Computed values

## Y6Sb3AsS2 in C2/m
r2SCAN+rVV10 results
elastic stiffness C46: 19.8 GPa

## ZrTa5C5 in C2/m
DFT (r2SCAN) results
elastic stiffness C44: 151 GPa
elastic stiffness C55: 194 GPa
elastic stiffness C66: 149 GPa
elastic stiffness C15: -29.6 GPa
elastic stiffness C25: -0.8 GPa
elastic stiffness C35: 33.6 GPa

## NaSr2AlP3 in C2/m
DFT (r2SCAN) results
elastic stiffness C46: -0.1 GPa

## MgMnB2O5 in P-1
r2SCAN+U results
elastic stiffness C44: 62.7 GPa
elastic stiffness C55: 45.2 GPa
elastic stiffness C66: 48.6 GPa
elastic stiffness C14: -3.7 GPa
elastic stiffness C15: 9.7 GPa
elastic stiffness C16: -7.1 GPa